[DFT-r2SCAN] amorphous Ga-Zn oxide (Ga:Zn = 1:1), Zn atom (bonded to 4 O; 3.25 Å from the defect) at an O vacancy holding two H (charge 0; as two H on metals; the missing O was bonded to 1 Ga and 2 Zn; nearest metals Ga at 1.8 Å, Zn at 2.0 Å, Zn at 2.1 Å, Zn at 2.8 Å and Zn at 3.7 Å) (remark: not checked against measurements; a learned potential made the glass; with the core hole its sign may differ): initial-state Zn 1s core-level shift (CLS) from the mean Zn binding energy in the defect-free film = -0.41 eV, initial-state chemical shift of the Zn 1s XPS binding energy from the same atom's defect-free value = 0.21 eV
[DFT-r2SCAN] amorphous ternary oxide containing gallium and zinc in a mole ratio of 5 to 1, Zn atom (bonded to 4 O; 2.74 Å from the defect) at an O vacancy with one H 2.9 Å away (charge -1; as H on metal; the missing O was bonded to 3 Ga; the metals nearest to the vacant site are Ga at 1.5 Å, Ga at 1.6 Å, Ga at 2.1 Å, Ga at 3.1 Å and Ga at 3.5 Å) (remark: not checked against measurements; a learned potential made the glass; metals trap two of the electrons; without the cell's charged background, about 0.2 eV higher per unit of positive charge; with the core hole its sign may differ): initial-state Zn 1s core-level shift (CLS) from the mean Zn binding energy in the defect-free film = 0.04 eV, initial-state chemical shift of the Zn 1s XPS binding energy from the same atom's defect-free value = 0.05 eV
[DFT-r2SCAN] amorphous ternary oxide containing gallium and zinc in a mole ratio of 1 to 5, Zn atom (with a share of the trapped electrons; neighbours O at 1.89, 1.97 and 2.18 Å; nearest metal Zn at 2.40 Å; 2.2 Å from the defect) at an O vacancy holding one H (charge -1; as H on metal; the missing O was bonded to 1 Ga and 3 Zn; nearest metals Zn at 1.6 Å, Zn at 2.2 Å, Zn at 2.2 Å, Ga at 2.3 Å and Zn at 3.3 Å) (remark: not checked against measurements; a learned potential made the glass; it may ionize in a larger cell; metals trap two of the electrons, and in HSE06 such forms are almost never as stable as charge +1; without the cell's charged background, about 0.2 eV higher per unit of positive charge; with the core hole its sign may differ): initial-state Zn 1s core-level shift (CLS) from the mean Zn binding energy in the defect-free film = 0.29 eV, initial-state chemical shift of the Zn 1s XPS binding energy from the same atom's defect-free value = 0.89 eV
[DFT-r2SCAN] amorphous ternary oxide containing indium and zinc in a mole ratio of 1 to 2, Zn atom (bonded to 4 O; 2.41 Å from the defect) at two interstitial H from a split H2 (charge 0; as one H on metal and a hydroxyl; the metals nearest to either H are Zn at 1.6 Å, Zn at 2.4 Å, Zn at 2.4 Å, Zn at 2.5 Å and In at 2.6 Å) (remark: not checked against measurements; a learned potential made the glass; with the core hole its sign may differ): initial-state Zn 1s core-level shift (CLS) from the mean Zn binding energy in the defect-free film = 0.10 eV, initial-state chemical shift of the Zn 1s XPS binding energy from the same atom's defect-free value = 0.09 eV
[DFT-r2SCAN] amorphous In-Ga-Zn oxide (In:Ga:Zn = 3:1:2), Zn atom (bonded to 4 O; 2.72 Å from the defect) at an O vacancy (charge 0; the missing O was bonded to 2 In, 1 Ga and 1 Zn; nearest metals In at 1.7 Å, Ga at 1.8 Å, In at 2.7 Å, Zn at 2.7 Å and Ga at 3.6 Å) (remark: not checked against measurements; a learned potential made the glass; with the core hole its sign may differ): initial-state Zn 1s core-level shift (CLS) from the mean Zn binding energy in the defect-free film = 0.23 eV, initial-state chemical shift of the Zn 1s XPS binding energy from the same atom's defect-free value = -0.02 eV
[DFT-r2SCAN] amorphous indium gallium zinc oxide with an atomic ratio of In:Ga:Zn = 1:3:6, Zn atom (bonded to 3 O and 1 H; to 4 O without the defect; 1.77 Å from the defect) at an O vacancy holding one H (charge +1; as H on metal; the missing O was bonded to 1 Ga and 3 Zn; nearest metals Ga at 1.7 Å, Zn at 2.0 Å, Zn at 2.1 Å, Zn at 2.6 Å and Zn at 3.4 Å) (remark: not checked against measurements; a learned potential made the glass; without the cell's charged background, about 0.2 eV higher per unit of positive charge; with the core hole its sign may differ): initial-state Zn 1s core-level shift (CLS) from the mean Zn binding energy in the defect-free film = 0.85 eV, initial-state chemical shift of the Zn 1s XPS binding energy from the same atom's defect-free value = 0.82 eV
[DFT-r2SCAN] amorphous form of InGaZnO4, Zn atom (bonded to 5 O; to 4 O without the defect; 3.82 Å from the defect) at an O vacancy holding one H (charge -1; as H on metal; the missing O was bonded to 2 In and 2 Zn; nearest metals Zn at 1.8 Å, Zn at 2.0 Å, In at 2.1 Å, In at 2.6 Å and Zn at 3.8 Å) (remark: not checked against measurements; a learned potential made the glass; it may ionize in a larger cell; metals trap two of the electrons, and in HSE06 such forms are almost never as stable as charge +1; without the cell's charged background, about 0.2 eV higher per unit of positive charge; with the core hole its sign may differ): initial-state Zn 1s core-level shift (CLS) from the mean Zn binding energy in the defect-free film = -0.15 eV, initial-state chemical shift of the Zn 1s XPS binding energy from the same atom's defect-free value = -0.08 eV
[DFT-r2SCAN] amorphous ternary oxide containing indium and zinc in a mole ratio of 2 to 1, Zn atom (bonded to 4 O; 2.47 Å from the defect) at interstitial H (charge -1; as a hydroxyl; nearest metals Zn at 2.5 Å, Zn at 2.6 Å, Zn at 2.6 Å, In at 2.7 Å and In at 2.8 Å) (remark: not checked against measurements; a learned potential made the glass; it may ionize in a larger cell; metals trap two of the electrons, and in HSE06 such forms are almost never as stable as charge +1; without the cell's charged background, about 0.2 eV higher per unit of positive charge; with the core hole its sign may differ): initial-state Zn 1s core-level shift (CLS) from the mean Zn binding energy in the defect-free film = 0.41 eV, initial-state chemical shift of the Zn 1s XPS binding energy from the same atom's defect-free value = -0.10 eV
[DFT-r2SCAN] amorphous indium gallium zinc oxide with an atomic ratio of In:Ga:Zn = 2:1:3, Zn atom (bonded to 4 O; 3.49 Å from the defect) at interstitial H (charge -1; as H on metal; nearest metals In at 1.8 Å, Ga at 1.9 Å, Zn at 2.5 Å, Zn at 3.2 Å and In at 3.3 Å) (remark: not checked against measurements; a learned potential made the glass; usually not the lowest form at this charge; includes a lasting rearrangement of the glass; without the cell's charged background, about 0.2 eV higher per unit of positive charge; with the core hole its sign may differ): initial-state Zn 1s core-level shift (CLS) from the mean Zn binding energy in the defect-free film = 0.32 eV, initial-state chemical shift of the Zn 1s XPS binding energy from the same atom's defect-free value = 0.02 eV
[DFT-r2SCAN] amorphous In-Ga-Zn oxide (In:Ga:Zn = 1:1:4), Zn atom (bonded to 4 O; 2.48 Å from the defect) (the higher in shift of 2 such) at interstitial H (charge -1; as a hydroxyl; nearest metals Zn at 2.5 Å, Zn at 2.5 Å, Zn at 2.5 Å, Zn at 2.8 Å and Ga at 3.2 Å) (remark: not checked against measurements; a learned potential made the glass; it may ionize in a larger cell; metals trap two of the electrons, and in HSE06 such forms are almost never as stable as charge +1; without the cell's charged background, about 0.2 eV higher per unit of positive charge; with the core hole its sign may differ): initial-state Zn 1s core-level shift (CLS) from the mean Zn binding energy in the defect-free film = 0.57 eV, initial-state chemical shift of the Zn 1s XPS binding energy from the same atom's defect-free value = 0.25 eV
[DFT-r2SCAN] amorphous ternary oxide containing gallium and zinc in a mole ratio of 1 to 2, Zn atom (bonded to 3 O; to 4 O without the defect; 1.93 Å from the defect) at an O vacancy holding one H (charge -1; as H on metal; the missing O was bonded to 1 Ga and 3 Zn; nearest metals Zn at 1.7 Å, Ga at 1.9 Å, Zn at 1.9 Å, Zn at 2.0 Å and Zn at 3.5 Å) (remark: not checked against measurements; a learned potential made the glass; it may ionize in a larger cell; metals trap two of the electrons, and in HSE06 such forms are almost never as stable as charge +1; without the cell's charged background, about 0.2 eV higher per unit of positive charge; with the core hole its sign may differ): initial-state Zn 1s core-level shift (CLS) from the mean Zn binding energy in the defect-free film = 0.32 eV, initial-state chemical shift of the Zn 1s XPS binding energy from the same atom's defect-free value = 0.45 eV
[DFT-r2SCAN] amorphous indium gallium zinc oxide with an atomic ratio of In:Ga:Zn = 1:1:2, Zn atom (bonded to 4 O; 2.85 Å from the defect) at an O vacancy holding two H (charge +2; as one H on metal and a hydroxyl; the missing O was bonded to 1 In, 1 Ga and 2 Zn; nearest metals Zn at 2.0 Å, Zn at 2.0 Å, In at 2.2 Å, Ga at 2.4 Å and Zn at 3.4 Å) (remark: not checked against measurements; a learned potential made the glass; without the cell's charged background, about 0.2 eV higher per unit of positive charge; with the core hole its sign may differ): initial-state Zn 1s core-level shift (CLS) from the mean Zn binding energy in the defect-free film = 0.15 eV, initial-state chemical shift of the Zn 1s XPS binding energy from the same atom's defect-free value = 0.18 eV
[DFT-r2SCAN] amorphous ternary oxide containing indium and zinc in a mole ratio of 1 to 1, Zn atom (bonded to 4 O; 3.62 Å from the defect) at interstitial H (charge -1; as a hydroxyl; nearest metals In at 2.5 Å, In at 2.7 Å, In at 2.8 Å, In at 2.8 Å and In at 3.1 Å) (remark: not checked against measurements; a learned potential made the glass; it may ionize in a larger cell; metals trap two of the electrons, and in HSE06 such forms are almost never as stable as charge +1; without the cell's charged background, about 0.2 eV higher per unit of positive charge; with the core hole its sign may differ): initial-state Zn 1s core-level shift (CLS) from the mean Zn binding energy in the defect-free film = 0.18 eV, initial-state chemical shift of the Zn 1s XPS binding energy from the same atom's defect-free value = -0.03 eV
[DFT-r2SCAN] amorphous In-Ga-Zn oxide (In:Ga:Zn = 1:2:1), Zn atom (neighbours O at 1.98, 2.01, 2.06, 2.08 and 2.16 Å; nearest metal Zn at 2.99 Å), defect-free, quenched sample 5 (remark: not checked against measurements; a learned potential made the glass): initial-state Zn 1s core-level shift (CLS) from the mean Zn binding energy in the defect-free film = -0.42 eV
[DFT-r2SCAN] amorphous In-Ga-Zn oxide (In:Ga:Zn = 3:1:1), Zn atom (bonded to 4 O; 2.78 Å from the defect) at interstitial H (charge -1; as H on metal; nearest metals Zn at 1.7 Å, In at 1.8 Å, Zn at 2.8 Å, Ga at 3.1 Å and In at 3.2 Å) (remark: not checked against measurements; a learned potential made the glass; usually not the lowest form at this charge; without the cell's charged background, about 0.2 eV higher per unit of positive charge; with the core hole its sign may differ): initial-state Zn 1s core-level shift (CLS) from the mean Zn binding energy in the defect-free film = 0.21 eV, initial-state chemical shift of the Zn 1s XPS binding energy from the same atom's defect-free value = 0.09 eV
[DFT-r2SCAN] amorphous In-Ga-Zn oxide (In:Ga:Zn = 3:2:1), Zn atom (bonded to 5 O; to 4 O without the defect; 2.65 Å from the defect) at an O vacancy holding two H (charge 0; as two H on metals; the missing O was bonded to 2 In, 1 Ga and 1 Zn; nearest metals Zn at 1.7 Å, Ga at 2.0 Å, In at 2.8 Å, In at 2.8 Å and In at 3.2 Å) (remark: not checked against measurements; a learned potential made the glass; includes a lasting rearrangement of the glass; with the core hole its sign may differ): initial-state Zn 1s core-level shift (CLS) from the mean Zn binding energy in the defect-free film = 0.06 eV, initial-state chemical shift of the Zn 1s XPS binding energy from the same atom's defect-free value = -0.31 eV
[DFT-r2SCAN] amorphous indium gallium zinc oxide with an atomic ratio of In:Ga:Zn = 1:3:2, Zn atom (bonded to 4 O; 2.43 Å from the defect) at interstitial H (charge -1; as a hydroxyl; nearest metals Ga at 2.3 Å, Zn at 2.4 Å, Zn at 2.7 Å, In at 2.8 Å and Ga at 2.8 Å) (remark: not checked against measurements; a learned potential made the glass; metals trap two of the electrons, and in HSE06 such forms are almost never as stable as charge +1; includes a lasting rearrangement of the glass; without the cell's charged background, about 0.2 eV higher per unit of positive charge; with the core hole its sign may differ): initial-state Zn 1s core-level shift (CLS) from the mean Zn binding energy in the defect-free film = 0.73 eV, initial-state chemical shift of the Zn 1s XPS binding energy from the same atom's defect-free value = 0.71 eV
[DFT-r2SCAN] amorphous ternary oxide containing indium and zinc in a mole ratio of 1 to 5, Zn atom (bonded to 4 O; 3.78 Å from the defect) at an O vacancy (charge 0; the missing O was bonded to 2 In and 2 Zn; nearest metals In at 1.7 Å, Zn at 1.9 Å, Zn at 2.1 Å, In at 2.9 Å and Zn at 3.2 Å) (remark: not checked against measurements; a learned potential made the glass; it may ionize in a larger cell; with the core hole its sign may differ): initial-state Zn 1s core-level shift (CLS) from the mean Zn binding energy in the defect-free film = 0.07 eV, initial-state chemical shift of the Zn 1s XPS binding energy from the same atom's defect-free value = -0.11 eV
[DFT-r2SCAN] amorphous ternary oxide containing gallium and zinc in a mole ratio of 2 to 1, Zn atom (bonded to 5 O; to 4 O without the defect; 2.69 Å from the defect) at an O vacancy holding one H (charge -1; as H on metal; the missing O was bonded to 3 Ga; nearest metals Ga at 1.5 Å, Ga at 2.0 Å, Zn at 2.7 Å, Ga at 2.8 Å and Zn at 3.4 Å) (remark: not checked against measurements; a learned potential made the glass; metals trap two of the electrons; without the cell's charged background, about 0.2 eV higher per unit of positive charge; with the core hole its sign may differ): initial-state Zn 1s core-level shift (CLS) from the mean Zn binding energy in the defect-free film = 0.11 eV, initial-state chemical shift of the Zn 1s XPS binding energy from the same atom's defect-free value = -0.28 eV
[DFT-r2SCAN] amorphous ternary oxide containing indium and zinc in a mole ratio of 1 to 3, Zn atom (bonded to 4 O; 2.92 Å from the defect) at an O vacancy with one H 3.2 Å away (charge -1; as H on metal; the missing O was bonded to 4 Zn; the metals nearest to the vacant site are Zn at 1.5 Å, Zn at 1.6 Å, Zn at 2.0 Å, Zn at 2.7 Å and Zn at 3.2 Å) (remark: not checked against measurements; a learned potential made the glass; it may ionize in a larger cell; metals trap two of the electrons, and in HSE06 such forms are almost never as stable as charge +1; without the cell's charged background, about 0.2 eV higher per unit of positive charge; with the core hole its sign may differ): initial-state Zn 1s core-level shift (CLS) from the mean Zn binding energy in the defect-free film = -0.50 eV, initial-state chemical shift of the Zn 1s XPS binding energy from the same atom's defect-free value = -0.12 eV
[DFT-r2SCAN] amorphous indium gallium zinc oxide with an atomic ratio of In:Ga:Zn = 1:4:1, Zn atom (bonded to 4 O; 3.01 Å from the defect) at an O vacancy holding one H (charge -1; as H on metal; the missing O was bonded to 1 In, 1 Ga and 1 Zn; nearest metals Zn at 2.2 Å, Ga at 2.2 Å, In at 2.5 Å, Ga at 2.8 Å and Zn at 3.1 Å) (remark: not checked against measurements; a learned potential made the glass; it may ionize in a larger cell; metals trap two of the electrons, and in HSE06 such forms are almost never as stable as charge +1; without the cell's charged background, about 0.2 eV higher per unit of positive charge; with the core hole its sign may differ): initial-state Zn 1s core-level shift (CLS) from the mean Zn binding energy in the defect-free film = 0.15 eV, initial-state chemical shift of the Zn 1s XPS binding energy from the same atom's defect-free value = 0.13 eV
[DFT-r2SCAN] amorphous indium gallium zinc oxide with an atomic ratio of In:Ga:Zn = 2:1:2, Zn atom (bonded to 4 O; 3.02 Å from the defect) at interstitial H (charge -1; as a hydroxyl; nearest metals In at 2.7 Å, Zn at 2.7 Å, Zn at 2.7 Å, Ga at 2.9 Å and Zn at 3.0 Å) (remark: not checked against measurements; a learned potential made the glass; metals trap two of the electrons, and in HSE06 such forms are almost never as stable as charge +1; includes a lasting rearrangement of the glass; without the cell's charged background, about 0.2 eV higher per unit of positive charge; with the core hole its sign may differ): initial-state Zn 1s core-level shift (CLS) from the mean Zn binding energy in the defect-free film = -0.08 eV, initial-state chemical shift of the Zn 1s XPS binding energy from the same atom's defect-free value = 0.14 eV
[DFT-r2SCAN] amorphous indium gallium zinc oxide with an atomic ratio of In:Ga:Zn = 5:1:6, Zn atom (bonded to 4 O; 2.40 Å from the defect) at interstitial H (charge -1; as a hydroxyl; nearest metals Zn at 2.2 Å, Zn at 2.4 Å, In at 2.5 Å, Zn at 2.7 Å and In at 2.7 Å) (remark: not checked against measurements; a learned potential made the glass; it may ionize in a larger cell; metals trap two of the electrons, and in HSE06 such forms are almost never as stable as charge +1; without the cell's charged background, about 0.2 eV higher per unit of positive charge; with the core hole its sign may differ): initial-state Zn 1s core-level shift (CLS) from the mean Zn binding energy in the defect-free film = -0.19 eV, initial-state chemical shift of the Zn 1s XPS binding energy from the same atom's defect-free value = -0.11 eV
[DFT-r2SCAN] amorphous In-Ga-Zn oxide (In:Ga:Zn = 4:2:3), Zn atom (bonded to 3 O and 1 H; to 4 O without the defect; 1.84 Å from the defect) at an O vacancy holding two H (charge 0; as two H on metals; the missing O was bonded to 1 In, 1 Ga and 2 Zn; nearest metals Ga at 1.6 Å, Zn at 1.9 Å, In at 2.5 Å, Zn at 2.7 Å and Zn at 3.4 Å) (remark: not checked against measurements; a learned potential made the glass; with the core hole its sign may differ): initial-state Zn 1s core-level shift (CLS) from the mean Zn binding energy in the defect-free film = 0.82 eV, initial-state chemical shift of the Zn 1s XPS binding energy from the same atom's defect-free value = 0.30 eV